## Ag2SbTe [P-6m2]
mBEEF results
remark: doubtful
mean magnitude of the group velocity on the Fermi surface: 8.209 10⁵ m/s

## Cu3Sn [I4/mmm]
HSE06 hybrid DFT results
remark: doubtful
mean magnitude of the group velocity on the Fermi surface: 11.47 10⁵ m/s

## Nb2MoZn [P4/mmm], -1.5% uniaxial strain parallel to [110]
BEEF-vdW results
remark: doubtful
mean magnitude of the group velocity on the Fermi surface: 3.994 10⁵ m/s

## Pd2InAl [P4/mmm]
vdW-DF-cx results
remark: doubtful
mean magnitude of the group velocity on the Fermi surface: 8.144 10⁵ m/s